Compound	Symmetry	Method	Result
ZrPtSn intermetallic	F-43m, no. 216	r2SCAN meta-GGA	C11 228 GPa; C12 105 GPa; C44 77.4 GPa
PrScGe (praseodymium scandium germanide)	I4/mmm, no. 139	r2SCAN meta-GGA	C11 123 GPa; C12 46.3 GPa; C13 35.7 GPa; C33 145 GPa; C44 41.2 GPa; C66 67.6 GPa